Simulation summary

Ge3 La1 Rh1 in I4mm, (001) biaxial strain, ε = -1% / MS2 / density of electronic states g(E) within roughly 0.2 eV on either side of the Fermi level: 0.312 states/eV per atom
Al2 C4 Ti3 W3 in P-3m1 / PET-MAD-S 1.6 (machine-learned potential) / mean atomic volume: 12.4 Å³ per atom